Formula & Space group & System & Theory & Result \\
\hline
Ti2Nb2GaC3 & P63/mmc & - & r²SCAN+rVV10 & electronic density of states near the Fermi level (within about 0.4 eV) 0.426 states/eV per atom \\
orthorhombic ZrTiN(100) surface & Pmmn & 9.5 Å slab & optB86b-vdW & WF 3.16 eV \\